| crystal | case | theory | result |
|---|---|---|---|
| MoO₃(C₆H₅O)⁻ (aq) | tetrahedral, singlet, ligand bound by 1 phenolic O; ligand, in any protonation state: phenolate | ωB97M-V/SMD//B3LYP-D4 with no outer waters | Wiberg bond order from Mo to the ligand's phenolic O 0.66; Wiberg bond order from Mo to oxo 1.50 |
| [MoO₂(C₆H₅O)(OH)(H₂O)₂] dissolved in water | distorted octahedral, singlet, ligand bound by 1 phenolic O; ligand, in any protonation state: phenolate | ωB97M-V/SMD//B3LYP-D4 with no outer waters | Wiberg bond order from Mo to the ligand's phenolic O 0.67; lowest Wiberg bond order from Mo to oxo 1.70; highest Wiberg bond order from Mo to oxo 1.73; Wiberg bond order from Mo to hydroxide 0.74; lowest Wiberg bond order from Mo to water 0.17; highest Wiberg bond order from Mo to water 0.18 |